1. tetragonal Ti₃Ag₂Ga (P4/mmm, no. 123): PET-OMAD-S (machine-learned potential) modulus of rigidity (Hill average) 41.42 GPa, VRH-averaged elastic modulus E 111.2 GPa, elastic stiffness constant C11 150.8 GPa, elastic stiffness constant C12 96.93 GPa, elastic stiffness constant C13 99.04 GPa, elastic stiffness constant C33 171.1 GPa
2. AgCu2Al (Pmm2): PET-OMat-S (machine-learned potential) modulus of rigidity (Hill average) 30.16 GPa, VRH-averaged elastic modulus E 83.13 GPa, Voigt-Reuss-Hill Poisson ratio ν_VRH 0.378, vL (polycrystal) 4.452 km s⁻¹, transverse sound velocity vt of the polycrystalline aggregate 1.972 km s⁻¹, Debye temperature from elastic wave velocities 274.8 K
3. orthorhombic Cs₄Cd₂SnSi (Amm2, no. 38): PET-OMat-S (machine-learned potential) modulus of rigidity (Hill average) 5.10 GPa, VRH-averaged elastic modulus E 13.23 GPa, Voigt-Reuss-Hill Poisson ratio ν_VRH 0.297, vL (polycrystal) 2.069 km s⁻¹, transverse sound velocity vt of the polycrystalline aggregate 1.111 km s⁻¹, Debye temperature from elastic wave velocities 103.5 K
4. InAl4PAs4 (R3m): PET-OMat-S+D3(BJ) (machine-learned potential) modulus of rigidity (Hill average) 36.44 GPa, VRH-averaged elastic modulus E 93.33 GPa, elastic stiffness constant C11 125.7 GPa, elastic stiffness constant C12 46.03 GPa, elastic stiffness constant C13 38.64 GPa, elastic stiffness constant C33 140.2 GPa
5. tetragonal Ca₂ScTaO₆ (P4/mmm, no. 123): DFT-PBEsol modulus of rigidity (Hill average) 91.96 GPa, VRH-averaged elastic modulus E 233.2 GPa, elastic stiffness constant C11 275.3 GPa, elastic stiffness constant C12 140.2 GPa, elastic stiffness constant C13 77.05 GPa
6. K4Na3LiS2Se2 (Fmm2): DFT-PBEsol modulus of rigidity (Hill average) 13.28 GPa, VRH-averaged elastic modulus E 33.65 GPa, highest Γ-point phonon frequency of the simulation cell 303.6 cm⁻¹, energy relative to the composition-weighted average of K₂Li₂SSe and K₂Na₂SSe in their P4mm forms 12.54 meV per atom, Voigt-Reuss-Hill Poisson ratio ν_VRH 0.267, vL (polycrystal) 4.141 km s⁻¹
7. cubic NbRhGe (F4̄3m, no. 216): MACE-MPA-0 (machine-learned potential) modulus of rigidity (Hill average) 62.18 GPa, VRH-averaged elastic modulus E 168.8 GPa, elastic stiffness constant C11 260.9 GPa, elastic stiffness constant C12 165.8 GPa, elastic stiffness constant C44 74.46 GPa, Voigt-Reuss-Hill Poisson ratio ν_VRH 0.357
8. monoclinic Y₂ScAg₃O₆ (C2/m, no. 12): DFT-PBEsol modulus of rigidity (Hill average) 33.82 GPa, VRH-averaged elastic modulus E 92.92 GPa, Voigt-Reuss-Hill Poisson ratio ν_VRH 0.374, vL (polycrystal) 5.364 km s⁻¹, transverse sound velocity vt of the polycrystalline aggregate 2.408 km s⁻¹
9. SrPb4Se4S (Immm): MACE-MPA-0 (machine-learned potential) modulus of rigidity (Hill average) 22.65 GPa, VRH-averaged elastic modulus E 58.12 GPa, highest Γ-point phonon frequency of the simulation cell 209.1 cm⁻¹, energy relative to the composition-weighted average of SrPb₄Se₅ and SrPb₄S₅ in their Immm forms -0.607 meV per atom, Voigt-Reuss-Hill Poisson ratio ν_VRH 0.283, vL (polycrystal) 3.262 km s⁻¹
10. tetragonal Zr₄Ta₄CuAu₃ (I4mm, no. 107): MACE-MPA-0 (machine-learned potential) modulus of rigidity (Hill average) 47.79 GPa, VRH-averaged elastic modulus E 129.1 GPa, elastic stiffness constant C11 210.2 GPa, elastic stiffness constant C12 86.87 GPa, elastic stiffness constant C13 122.3 GPa, elastic stiffness constant C33 221.2 GPa
11. tetragonal Sc₆CoRu₃Ni₂ (I4mm, no. 107): SevenNet-l3i5 (machine-learned potential) modulus of rigidity (Hill average) 34.33 GPa, VRH-averaged elastic modulus E 94.18 GPa, highest Γ-point phonon frequency of the simulation cell 264.4 cm⁻¹, energy relative to the composition-weighted average of Sc₃Ru₂Ni and Sc₃Co₂Ni in their P4/mmm forms -15.79 meV per atom, Voigt-Reuss-Hill Poisson ratio ν_VRH 0.372, vL (polycrystal) 5.121 km s⁻¹
12. rhombohedral SnSi₉ (R3m, no. 160): PET-MAD-S 1.6 (machine-learned potential) modulus of rigidity (Hill average) 48.84 GPa, VRH-averaged elastic modulus E 121.7 GPa, elastic stiffness constant C11 149.8 GPa, elastic stiffness constant C12 47.55 GPa, elastic stiffness constant C13 38.73 GPa, elastic stiffness constant C33 169.2 GPa
13. cubic ZrRuNiGa (F4̄3m, no. 216): MACE-MPA-0 (machine-learned potential) modulus of rigidity (Hill average) 38.07 GPa, VRH-averaged elastic modulus E 106.4 GPa, elastic stiffness constant C11 191.9 GPa, elastic stiffness constant C12 163.8 GPa, elastic stiffness constant C44 72.25 GPa, Voigt-Reuss-Hill Poisson ratio ν_VRH 0.398
14. tetragonal Zn₅Ga₂S₈ (I4̄m2, no. 119): PET-OMat-S (machine-learned potential) modulus of rigidity (Hill average) 31.54 GPa, VRH-averaged elastic modulus E 79.74 GPa, elastic stiffness constant C11 101.5 GPa, elastic stiffness constant C12 21.89 GPa, elastic stiffness constant C13 44.57 GPa, elastic stiffness constant C33 82.01 GPa
15. rhombohedral InAl₄N₂As₃ (R3m, no. 160): PET-OMat-S (machine-learned potential) modulus of rigidity (Hill average) 32.30 GPa, VRH-averaged elastic modulus E 85.66 GPa, elastic stiffness constant C11 119.1 GPa, elastic stiffness constant C12 67.28 GPa, elastic stiffness constant C13 47.51 GPa, elastic stiffness constant C33 179.6 GPa
16. Sc3AuIn2 (P4/mmm): PET-OMat-S (machine-learned potential) modulus of rigidity (Hill average) 35.86 GPa, VRH-averaged elastic modulus E 92.43 GPa, elastic stiffness constant C11 103.4 GPa, elastic stiffness constant C12 53.59 GPa, elastic stiffness constant C13 61.58 GPa, elastic stiffness constant C33 95.31 GPa